Simulation summary

compound & case & theory & ECN of Zr & average first-shell bond length of Zr [Å] & ECN of O & average first-shell bond length of O [Å] \\
\hline
polar orthorhombic (Pca21) ZrO2 & (101) film at -2% biaxial strain & r²SCAN+rVV10 & 6.8 & 2.133 & 3.4 & 2.131 \\